compound  system  theory  remark  E_mix (reference: As2Se3 and As2S3 sheets of the same type) [meV atom⁻¹]
ordered As2Se1.5S1.5  ultrathin sheet  DFT (LDA)  doubtful: it includes the strain energy of another functional's geometry  2.056